Calculated properties

At the HSE06 hybrid DFT level, H_i–Ti_Si in β-silicon nitride (charge 0, spin 1/2, about Cs symmetry, nucleus: Si with 4 N at 1.67 to 1.74 Å, 3.2 Å from the atom with the most spin) (remark: the isotropic part lacks core polarization) shows a ²⁹Si principal hyperfine coupling constant (smallest in magnitude) of -29.9 MHz, a ²⁹Si hyperfine parameter A2 (principal values ordered by magnitude) of -30.0 MHz and a largest-magnitude principal value of the ²⁹Si hyperfine tensor of -35.8 MHz. According to HSE06 hybrid DFT, interstitial As in diamond cubic Si (Fd-3m) (charge 0, spin 1/2, about Cs symmetry, nucleus: Si with 4 Si at 2.36 Å, 5.29 Å from the atom with the most spin, mean of 2 alike) (remark: the isotropic part lacks core polarization) has a ²⁹Si principal hyperfine coupling constant (smallest in magnitude) of -13.8 MHz, a ²⁹Si hyperfine parameter A2 (principal values ordered by magnitude) of -14.0 MHz and a largest-magnitude principal value of the ²⁹Si hyperfine tensor of -17.0 MHz. At the HSE06 hybrid DFT level, C_i–P_Si in 4H-silicon carbide (4H polytype, charge 0, spin 1/2, on the hexagonal site of Si, about Cs symmetry, nucleus: Si with 5 C at 1.86 to 2.21 Å, 2.21 Å from the atom with the most spin, mean of 2 alike) (remark: the isotropic part lacks core polarization) shows a ²⁹Si principal hyperfine coupling constant (smallest in magnitude) of -41.8 MHz, a ²⁹Si hyperfine parameter A2 (principal values ordered by magnitude) of -44.2 MHz and a largest-magnitude principal value of the ²⁹Si hyperfine tensor of -52.3 MHz. At the HSE06 hybrid DFT level, the Al_Si defect in alpha-quartz silicon dioxide (P3_221) (charge +1, spin 1, about C2 symmetry, nucleus: Si with 4 O at 1.60 to 1.61 Å, 3.73 Å from the atom with the most spin, mean of 2 alike) (remark: HSE06, which gave the structure, may spread the hole too far; the isotropic part lacks core polarization) shows a ²⁹Si principal hyperfine coupling constant (smallest in magnitude) of 1.41 MHz, a ²⁹Si hyperfine parameter A2 (principal values ordered by magnitude) of 2.13 MHz and a largest-magnitude principal value of the ²⁹Si hyperfine tensor of 2.29 MHz.